{"compound": "CuZn2GaTe4", "space_group": "I-42m", "method": "HSE06 with spin-orbit coupling", "theoretical VBM–CBM gap [eV]": 1.43}